DFT results

Compound, Method, Remark, Ni–Mo bond length to the nearest neighbor (q = -1) [Å], "q_Bader(Ni), charge state -1 [e]", net spin polarization N_↑ − N_↓ in the -2 charge state [Bohr magnetons], Ni–Mo bond length to the nearest neighbor (q = -2) [Å], "q_Bader(Ni), charge state -2 [e]"
Ni_Te defect in a free-standing 2H-MoTe2 monolayer, hybrid DFT (HSE06), "such sites, shapes and spins missed their lab check", 2.58, -0.01, 2, 2.53, -0.05